Ru(0001) with a quarter monolayer of atomic oxygen adsorbed at hcp hollows in a (2×2) arrangement, Hf atom (bonded to 4 F, and to O of the surface) of intact adsorbed HfF4, coverage 0.99 per nm² by r²SCAN+rVV10 → minimum Hf–F bond length 1.89 angstrom, maximum Hf–F bond length 2.03 angstrom, bond length between adsorbate Hf and surface O 2.17 angstrom, vertical distance above the highest heavy atom of the adsorbate-free surface 1.6 angstrom
(0001)-oriented 4H-SiC with a single OH attached to every outermost silicon atom, Hf atom (bonded to 4 F, and to 3 O of the surface) of intact adsorbed HfF4, coverage 1.02 per nm² by r²SCAN+rVV10 (remark: an idealized termination) → minimum Hf–F bond length 1.89 angstrom, maximum Hf–F bond length 1.97 angstrom, bond length between adsorbate Hf and surface O 2.40 angstrom, vertical distance above the highest heavy atom of the adsorbate-free surface 1.7 angstrom
amorphous SiO2 surface with OH at an areal density of 4.1 nm⁻², Hf atom (bonded to 4 F, and to 2 O of the surface) of intact adsorbed HfF4, coverage 0.69 per nm² by r²SCAN+rVV10 (remark: one small patch, and a learned potential made the glass; the surface is metastable, as it has a lower form) → minimum Hf–F bond length 1.89 angstrom, maximum Hf–F bond length 2.00 angstrom, shortest Hf–O bond length to the surface 2.29 angstrom, d_max(Hf–O) to the surface 2.35 angstrom, vertical distance above the highest heavy atom of the adsorbate-free surface 1.3 angstrom
β-Si3N4(0001) with 6.0 NH2 and 6.0 NH per nm², Hf atom (bonded to 4 F, and to N of the surface) of intact adsorbed HfF4, coverage 0.67 per nm² by r²SCAN+rVV10 → minimum Hf–F bond length 1.89 angstrom, maximum Hf–F bond length 1.97 angstrom, bond length between adsorbate Hf and surface N 2.24 angstrom, vertical distance above the highest heavy atom of the adsorbate-free surface 1.9 angstrom
monoclinic HfO2(-111) fluorinated to 18.3 F atoms/nm², surface Hf atom (bonded to 5 F, and to F of the adsorbate; 0.1 Å above the adsorbate-free surface's top heavy atom) beside reacted F2 (split into 2 × F (on Hf)), coverage 0.76 per nm² by r²SCAN+rVV10 (remark: the surface is metastable, as it has a lower form; other products may be lower) → minimum Hf–F bond length 1.86 angstrom, maximum Hf–F bond length 2.31 angstrom, Hf(surface)-F(adsorbate) bond distance 1.89 angstrom